Calculated properties

| Crystal | Space group | System | Method | Remark | Result |
|---|---|---|---|---|---|
| Ta2WTi2 | I4mm | - | r2SCAN | - | ρλ along the c-axis 10.82 10⁻¹⁶ Ω m² |
| V2MoO8 | Cmm2 | +2% biaxial strain in the (001) plane, other dimensions held | PBEsol | doubtful | mean high-frequency relative permittivity 6.568; directionally averaged long-wavelength refractive index 2.563 |
| tetragonal YC2 | I4/mmm | +2% uniaxial strain along [110] | HSE06 | - | lowest q = 0 optical phonon frequency ν_opt (minus sign if imaginary) 295.4 cm⁻¹ |
| defect chalcopyrite CdAl2Te4 | I-4 | - | N12 | - | mean atomic volume 32.1 Å3/atom |
| WRu2Ge | P4/mmm | - | optB86b-vdW | - | mean atomic volume 14.2 Å3/atom |
| cubic Cu3AsSe4 | P-43m | - | HSEsol | without LO-TO splitting | maximum zone-center phonon frequency (no LO-TO splitting) 254 cm⁻¹ |
| trigonal RbCdGaBr6 | P312 | - | r2SCAN | - | ΔE_f -1.30 eV atom⁻¹ |
| monoclinic Pb3Si5 | Cm | - | MACE-MPA-0 (machine-learned potential) | - | bulk modulus B_0 46 GPa |
| monoclinic HfZrS3Se | Pm | +1% uniaxial strain parallel to [001] | GLLB-SC | - | theoretical smallest valence-to-conduction band gap at the same k-point 1.865 eV |
| rhombohedral NaRhCl6 | R-3 | - | PBEsol | without LO-TO splitting | maximum zone-center phonon frequency (no LO-TO splitting) 338 cm⁻¹ |
| tetragonal Co2ZrGe2 | I4/mmm | (110) plane strained biaxially by +1.6% | HSE03 | - | mean atomic volume 14.6 Å3/atom |
| orthorhombic Na4Cu2PSb | Amm2 | - | r2SCAN | - | ΔE_f -0.41 eV atom⁻¹ |